With HSE06+BSE, we obtain for Br2Ga (space group C2/m, No. 12) a binding energy E_b of the lowest-energy direct exciton of 0.789 eV, a spectral position of the lowest-energy bright exciton of 2.865 eV and a RI at 589 nm (incl. excitons) of 2.221.
With BLYP, we obtain for Co3Fe2Ni (space group P4mm, No. 99) an electronic density of states near the Fermi level (within about 0.2 eV) of 1.002 states/eV per atom, a spin polarization around the Fermi energy of -61.03 % and a largest atomic spin magnetic moment of 2.458 μB.
Calculations on AgAsNa2S4 (space group I-4, No. 82) with PBEsol yield a minimum optical phonon frequency ω_min at the Γ point (imaginary modes negative) of 37.85 cm⁻¹.
Calculations on KLa2NbO6 (space group C2/m, No. 12) (+2% biaxial strain in the (001) plane) with PBEsol yield a minimum optical phonon frequency ω_min at the Γ point (imaginary modes negative) of 84.42 cm⁻¹.